Task: estimate the MACE-MPA-0 (machine-learned potential) result for Co3Pd in Imm2.
Answer: Hill-averaged shear modulus GH 85.81 GPa, isotropic Young's modulus in the Voigt–Reuss–Hill (VRH) scheme 223.3 GPa, VRH Poisson's ratio 0.301, longitudinal wave speed cL in a polycrystal 5.587 km s⁻¹, polycrystalline shear wave velocity 2.981 km s⁻¹ and Debye temperature ΘD from the average sound velocity 431.0 K

Task: estimate the r2SCAN result for Sr2ZrPdO6 in P4/mmm (ordering with P4/mmm symmetry, 33% of pairs unlike).
Answer: density of states within about 0.4 eV of the Fermi energy 0.591 states/eV per atom and energy relative to the ordered Fm-3m structure 80.69 meV atom⁻¹

Q: What does HSE06 give for UWB4 in Cmmm (remark: doubtful: it includes the strain energy of another functional's geometry)?
A: The formation enthalpy is -0.6 eV per atom.

Task: estimate the PET-OMAD-S (machine-learned potential) result for Fe4Sb4Se3S in P1.
Answer: average volume per atom 17 Å3/atom

Task: estimate the TM result for Ba2WTiO6 in Fm-3m.
Answer: average volume per atom 13 Å3/atom

Task: estimate the r2SCAN result for Sc3ZrPt2 in P4/mmm.
Answer: density 8.714 g/cc, ⟨dNN⟩ 2.892 Å, a 3.333 Å, c lattice constant 10.57 Å and average Pt-site bond length (13 nearest neighbors) 3.012 Å

Q: What does EAM (force field) give for CoCu6 in R-3m (remark: without LO-TO splitting)?
A: The maximum zone-center phonon frequency (no LO-TO splitting) is 283 cm^-1.

Q: What does LDA give for Si2H2Cl4 in P21/c (under 4 GPa) (remark: without LO-TO splitting)?
A: The maximum zone-center phonon frequency (no LO-TO splitting) is 2227 cm^-1.

Task: estimate the r2SCAN+D3(BJ) result for Hf2Zr2S5Se3 in Pm.
Answer: electron band mass 0.49 m_0

Q: What does WC give for Au2InBi2 in P21/m (remark: doubtful)?
A: The density of states within about 0.2 eV of the Fermi energy is 0.347 states/eV per atom.

Task: estimate the rev-vdW-DF2 result for V2Pt3S3Se7 in P3m1.
Answer: a 3.621 Å, c lattice constant 26.31 Å, density 7.425 g/cc and ⟨dNN⟩ 2.488 Å

Task: estimate the LAK result for Cd4SiGe3N8 in P-4.
Answer: electron band mass 0.20 m_0

Q: What does TASK give for C8H32B6CrO2 in P21/c (under 6 GPa) (remark: not the ground state; doubtful: the run may have ended in a false, metastable or unconverged electronic or spin state)?
A: The magnetic moment is 0.0 μB/atom.

Task: estimate the LDA result for PdAuCu3 in C2/c (remark: doubtful: it includes the strain energy of another functional's geometry).
Answer: formation enthalpy -0.1 eV per atom

Q: What does r2SCAN+rVV10 give for Ge4H8N2S2 in C2/c?
A: The average Ge-site bond length (2 nearest neighbors) is 1.525 Å.

Task: estimate the EAM (force field) result for Fe4Pt5Ni in P4/mmm (under 1.5 GPa).
Answer: average volume per atom 13 Å3/atom

Task: estimate the r2SCAN result for PdPtAu7 in P-31m.
Answer: density of states within about 0.4 eV of the Fermi energy 0.372 states/eV per atom

Task: estimate the PBEsol result for FePd3Au in Cmcm.
Answer: longitudinal wave speed cL in a polycrystal 4.628 km s⁻¹, polycrystalline shear wave velocity 2.221 km s⁻¹ and Debye temperature ΘD from the average sound velocity 304.3 K

Task: estimate the r2SCAN result for Ba3SrSn2O8 in Amm2 (remark: doubtful).
Answer: hole eff. mass (directional harmonic avg.) 1.502 m_0

Task: estimate the HSE06 result for LaYbH2O4 in Pm.
Answer: strong-absorption edge at α = 10 × 10⁴ cm⁻¹ 6.589 eV, reflectance at 589 nm 8.521 %, refractive index n (λ = 589 nm) 1.825, extinction coefficient k at 589 nm 0.000, refractive index n (λ = 193 nm) 2.244 and extinction coefficient k at 193 nm 0.091

Task: estimate the r2SCAN result for MnFe4Al3 in P4/mmm (+2% uniaxial strain along [001]) (remark: doubtful: it relaxed to a cell whose proportions differ from the given one's by over 8%).
Answer: average volume per atom 13 Å3/atom

Task: estimate the r2SCAN result for Sc2Zr3N4 in P-3m1 (remark: doubtful).
Answer: density of states within about 0.2 eV of the Fermi energy 0.347 states/eV per atom

Task: estimate the HSE06 result for Hf5TiRh8In2 in P2/m (+1.2% (100) biaxial strain).
Answer: density of states within about 0.4 eV of the Fermi energy 0.477 states/eV per atom

Q: What does r2SCAN+rVV10 give for H8Mn3P2O12 in P21/c (remark: not the ground state)?
A: The average volume per atom is 9 Å3/atom.